Simulation summary

Calculations on PtNi$_3$(11$\bar{2}$0) [R$\bar{3}$m, #166] (6.5 Å thick) with MEAM (force field) yield an E$_{surf}$ of 1.9 J/m^2.